crystal; space group; system; theory; remark; isotropic component of the germanium-73 hyperfine tensor [MHz]; ⁷³Ge anisotropic hf coupling A_aniso (A∥ = A_iso + 2A_aniso) [MHz]
diamond-cubic Ge; No. 227; substitutional Hg impurity, at the measured lattice, charge -1, spin 1/2, about Cs symmetry, nucleus: Ge with 4 Ge at 2.43 to 2.46 Å, 6.26 Å from the atom with the most spin; PBEsol on HSE06 geometries; "probably depends on the cell's size; sensitive to the k-mesh; the isotropic part lacks core polarization"; -2.57; -0.91
rutile GeO2; No. 136; Cu substituting for Ge, charge -2, spin 1/2, about C2h symmetry, nucleus: Ge with 6 O at 1.83 to 1.96 Å, 3.38 Å from the atom with the most spin, mean of 2 alike; r2SCAN on HSE06 geometries; the isotropic part lacks core polarization; -3.05; -0.22
zincblende SiGe; -; Hg substituting for Si, an ordered alloy, charge -1, spin 1/2, about Cs symmetry, nucleus: Ge with 4 Si at 2.40 to 2.41 Å, 3.82 Å from the atom with the most spin, mean of 2 alike; r2SCAN on HSE06 geometries; "sensitive to the k-mesh; the isotropic part lacks core polarization"; -9.19; -2.09